At the PBE+D3(BJ) level, a substitutional bismuth impurity at the tin site in HfPtSe₆Sn [P3m1, no. 156] (on 1 of 4 sublattice sites) shows a substitution energy E_sub of 0.82 eV.
At the PBE+D3(BJ) level, a substitutional bromine impurity at the sulfur site (site 1 of 3) in HfS₃SeZr [P3m1, no. 156] (on 1 of 12 sublattice sites) shows a substitution energy E_sub of 0.31 eV.